Task: estimate the r2SCAN-D4//ωB97X-D3(BJ) result for the gas-phase dissociative ionization e⁻ + ScCl2(NHtBu) → ScCl2 + NHtBu⁺ (rearranged) + 2 e⁻ (remark: not checked against measurements).
Answer: minimum energy thermochemically required for the reaction at 0 K 9.16 eV

Task: estimate the r2SCAN result for interstitial F in amorphous Ga-Zn oxide (Ga:Zn = 1:1) (mean over sites, Fermi level at the conduction band minimum, against ½F2) (remark: a learned potential made the glass; not checked against measurements).
Answer: energy of formation for charge state -1 -3.59 eV

Task: estimate the HSE06 + one-dimensional multiphonon theory result for the H_{i}-Ta_{Hf} complex in monoclinic HfO2 (spin state with total moment 0 μB for defect charge +2 and 1 μB for defect charge +1, metastable form of the defect at charge +1) (remark: one charge is never the lowest (negative U); the pair isn't bound at some charges; from an extrapolated curve; near or past the s-wave limit, so it only shows fast capture; such values missed their lab check badly, and real capture can be far faster).
Answer: direct NMP electron capture cross section, 300 K, charge state +2 2.1e-13 cm², direct NMP electron capture cross section, 150 K, charge state +2 3.5e-13 cm², direct NMP electron capture cross section, 450 K, charge state +2 1.8e-13 cm², electron capture coefficient Cn at room temperature by direct multiphonon capture, initial charge state +2 2e-06 cm³/s and Eσ for electron capture near 300 K, initial charge state q = +2 -0.01 eV

Task: estimate the r2SCAN result for the Nb_{Zr} defect in baddeleyite (ZrO2) (net magnetization 1 μB (q = 0), 2 μB (q = -1)) (remark: the host also self-traps holes; such energies were too low in their lab check).
Answer: vertical emission energy for radiative capture of a hole by the defect in charge state -1 2.97 eV